DFT results

DFT (r2SCAN) predicts that a Ga atom (bonded to 5 O at 1.85 to 2.07 Å) (the higher in coupling of 2 such) in amorphous Ga-Zn oxide (Ga:Zn = 5:1) (defect-free, quenched sample 6) (remark: such values missed their lab check; a learned potential made the glass; the sign means little, as η is near 1) has a C_Q(⁷¹Ga) of 7.6 MHz and a η (EFG) of 0.90.
LAK on r²SCAN geometries gives a Ga atom (neighbours O at 1.82, 1.84 and 1.91 Å; H at 1.60 Å; nearest metal Ga at 2.68 Å; 1.6 Å from the defect) at an O vacancy with two H 3.4 and 5.8 Å away (charge +2; as one H on metal and a hydroxyl; the missing O was bonded to 2 Ga and 1 Zn; the metals nearest to the vacant site are Ga at 1.7 Å, Ga at 2.0 Å, Zn at 2.2 Å, Ga at 3.3 Å and Zn at 3.4 Å) in a-GaZnO (Ga:Zn = 2:1) (remark: such values missed their lab check; a learned potential made the glass; includes a lasting rearrangement of the glass) a C_Q(⁷¹Ga) of 20.9 MHz and a η (EFG) of 0.57.
HSE06 on r²SCAN geometries gives a Ga atom (bonded to 4 O; to 5 O without the defect; 2.49 Å from the defect) at an O vacancy holding two H (charge +2; as one H on metal and a hydroxyl; the missing O was bonded to 3 Ga; nearest metals Ga at 1.8 Å, Ga at 2.1 Å, Ga at 2.1 Å, Ga at 3.1 Å and Ga at 3.6 Å) in amorphous In-Ga oxide (In:Ga = 1:5) (remark: such values missed their lab check; a learned potential made the glass) a C_Q(⁷¹Ga) of 23.8 MHz.